Calculated properties

| crystal | system | theory | remark | stable charge state across the band gap of monolayer WSe$_2$ [e] |
|---|---|---|---|---|
| an O dangling bond (backed by two Hf) near the interface of amorphous HfO2 on monolayer WSe2 | 1.2 Å into the amorphous HfO2 from interface 2 | TASK | one site in one model; shallow levels aren't counted | -1 |